Simulation summary

1. non-defect Zn-O bond near the interface of a-InGaZnO4 covered by a-SiO2, 0.6 Å into the amorphous SiO2 from interface 1, total charge 0, reaction: Zn-O + HF → Zn-F + H-O: DFT-r2SCAN (remark: one path at one site in one model; not checked against measurements) energy of the initial state relative to the neutral site alone and HF in the gas -0.26 eV, energy of the transition state relative to the neutral site alone and HF in the gas 0.89 eV, energy of the final state relative to the neutral site alone and HF in the gas 0.80 eV
2. regular Al-O bond near the interface of Al2O3 on As-terminated In0.5Ga0.5As(001), 1.0 Å into the amorphous Al2O3 from interface 1, the upper As-terminated (001) face of In0.5Ga0.5As against Al2O3, total charge 0, reaction: Al-O + HF → Al-F + H-O: HISS (remark: one path at one site in one model; the bonds that change differ from those named; not checked against measurements) energy of the initial state relative to the neutral site alone and HF in the gas -0.11 eV, energy of the transition state relative to the neutral site alone and HF in the gas 1.05 eV, energy of the final state relative to the neutral site alone and HF in the gas 0.20 eV
3. non-defect Zn-O bond near the interface of a-InGaZn4O7 covered by a-Al2O3, 0.2 Å into the amorphous Al2O3 from interface 1, total charge 0, reaction: among the atoms of Zn-O + HF, a step that breaks Zn-O, O-H, O-Al, Al-O, Al-O, Al-O, Al-O and F-H and forms Ga-O, O-Al, O-Al, O-Al, Al-O, Al-F, Al-O, Al-O, Al-O, Al-F, Al-O and O-H: DFT-r2SCAN (remark: one path at one site in one model; an end point may not be fully relaxed; the path dips below its start; not checked against measurements) energy of the initial state relative to the neutral site alone and HF in the gas 0.21 eV
4. V_O near the a-SiO2/1L-MoS2 interface, 2.5 Å into the amorphous SiO2 from interface 1, total charge 0, reaction: Si-Si + HF → Si-F + H-Si: r2SCAN+rVV10 (remark: one path at one site in one model; not checked against measurements) energy of the initial state relative to the neutral site alone and HF in the gas -0.51 eV, energy of the transition state relative to the neutral site alone and HF in the gas 0.45 eV, energy of the final state relative to the neutral site alone and HF in the gas -3.26 eV
5. regular Si-N bond near the interface of nitrided SiO2 on 4H-SiC(11-20), 0.8 Å into the 4H-SiC from interface 1, total charge 0, reaction: among the atoms of Si-N + HF, a step that breaks F-H and forms Si-F and N-H: HISS (remark: one path at one site in one model; not checked against measurements) energy of the initial state relative to the neutral site alone and HF in the gas 0.12 eV, energy of the final state relative to the neutral site alone and HF in the gas 0.55 eV
6. ordinary near-interfacial Si-Si bond in atomistic model 3 of SiO2 on a Si(001) substrate, 1.6 Å into the Si from interface 1, total charge 0, reaction: Si-Si + HF → Si-F + H-Si: DFT-r2SCAN (remark: one path at one site in one model; an end point may not be fully relaxed; not checked against measurements) energy of the initial state relative to the neutral site alone and HF in the gas -0.19 eV, energy of the transition state relative to the neutral site alone and HF in the gas 1.60 eV, energy of the final state relative to the neutral site alone and HF in the gas -0.44 eV
7. a regular Zn-O bond near the interface of amorphous HfO2 on amorphous In3GaZn2O8, 0.9 Å into the amorphous HfO2 from interface 1, total charge 0, reaction: among the atoms of Zn-O + HF, a step that breaks O-H and Hf-O and forms Zn-O, O-Hf and O-H: r2SCAN+rVV10 (remark: one path at one site in one model; not checked against measurements) energy of the initial state relative to the neutral site alone and HF in the gas -1.19 eV, energy of the final state relative to the neutral site alone and HF in the gas -1.74 eV
8. non-defect Ga-O bond near the interface of a-In3GaZn2O8 covered by a-Al2O3, 0.4 Å into the amorphous Al2O3 from interface 1, total charge 0, reaction: Ga-O + HF → Ga-F + H-O: DFT-HSE06 (remark: one path at one site in one model; an end point may not be fully relaxed; not checked against measurements) energy of the initial state relative to the neutral site alone and HF in the gas 0.26 eV, energy of the transition state relative to the neutral site alone and HF in the gas 0.46 eV, energy of the final state relative to the neutral site alone and HF in the gas 0.40 eV